Calculated properties

[MACE-MPA-0 (machine-learned potential)] Ca3Li3SbPAs (space group P-6) (remark: without LO-TO splitting): highest phonon wavenumber at q = 0 (without LO–TO splitting) = 335 cm⁻¹
[GGA-PBEsol] Ge3Si5 (space group Amm2), +4.5% biaxial strain in the (001) plane (remark: without LO-TO splitting): highest phonon wavenumber at q = 0 (without LO–TO splitting) = 444 cm⁻¹
[MACE-MPA-0 (machine-learned potential)] monoclinic Mo₅TaN₆ (space group C2/m) (remark: without LO-TO splitting): highest phonon wavenumber at q = 0 (without LO–TO splitting) = 614 cm⁻¹
[SevenNet-l3i5 (machine-learned potential)] CsLuTi2O6 (space group Amm2) (remark: without LO-TO splitting): highest phonon wavenumber at q = 0 (without LO–TO splitting) = 702 cm⁻¹
[MACE-MPA-0+D3(BJ) (machine-learned potential)] cubic BiTl₃Cl₆ (space group Fm3̄m) (remark: without LO-TO splitting): highest phonon wavenumber at q = 0 (without LO–TO splitting) = 275 cm⁻¹
[PET-MAD-S 1.6 (machine-learned potential)] CaAg4PSb (space group R3m) (remark: without LO-TO splitting): highest phonon wavenumber at q = 0 (without LO–TO splitting) = 216 cm⁻¹
[PBE+D3(BJ)] tetragonal WAu₂S₄ (space group P4̄2m), +3% strain applied along the [110] axis (remark: without LO-TO splitting): highest phonon wavenumber at q = 0 (without LO–TO splitting) = 424 cm⁻¹
[DFT-LDA] cubic SnKH₃ (space group Pm3̄m) (remark: without LO-TO splitting): highest phonon wavenumber at q = 0 (without LO–TO splitting) = 618 cm⁻¹